{"compound": "InZnMn4N2", "space_group": "P-6m2", "method": "DFT (r2SCAN)", "states at the Fermi level [per eV per atom]": 0.32}
{"compound": "Cu3Se4", "space_group": "C2/m", "method": "DFT (r2SCAN)", "bulk modulus [GPa]": 77}
{"compound": "FeLiAs2O7", "space_group": "C2", "method": "r2SCAN+U", "density [g/cm³]": 4.19}
{"compound": "Li4GeRuO6", "space_group": "C2", "method": "hybrid DFT (HSE06)", "calculated least direct gap [eV]": 1.78}
{"compound": "CuPt5Pd6", "space_group": "Cmmm", "method": "DFT (r2SCAN)", "volume [Å³ per atom]": 15}
{"compound": "Cd4MgTe5", "space_group": "R3m", "method": "r2SCAN+rVV10", "field gradient Vzz (Mg) [×10²¹ V/m²]": 0.05, "field gradient's asymmetry (Mg)": 0.00, "quadrupole coupling size (Mg) [MHz]": 0.242, "highest NQR line (Mg) [MHz]": 0.073}
{"compound": "PbCl2-type barium bromide", "method": "r2SCAN+rVV10", "energy above hull [meV/atom]": 0.0, "cohesive energy [eV/atom]": 4.29, "density [g/cm³]": 4.90, "experiment": "cohesive energy = 275.8 kcal/mol, density = 4.8 g/cm³ (298 K)"}
{"compound": "AlAg3Ca2Ge4", "space_group": "P-4m2", "method": "DFT (r2SCAN)", "formation energy [eV per atom]": -0.3}
{"compound": "C12H16Cu2N8", "space_group": "Fdd2", "method": "r2SCAN+rVV10", "hole mass (along a) [m_e]": 2.7, "hole mass (along c) [m_e]": 11}
{"compound": "Ga3LiK2F12", "space_group": "R-3m", "method": "DFT (r2SCAN)", "electron mass (in the ab plane) [m_e]": 0.58, "electron mass (along c) [m_e]": 0.62}
{"compound": "CoFeSi2", "space_group": "Cm", "method": "DFT (r2SCAN)", "elastic constant (C46) [GPa]": -2.9}
{"compound": "V2KSbO8", "space_group": "C2/m", "method": "r2SCAN+SOC", "valence spin splitting [meV]": 0.00, "valence spin splitting coefficient α [eV Å]": 0.00, "conduction spin splitting [meV]": 0.00, "conduction spin splitting coefficient α [eV Å]": 0.00}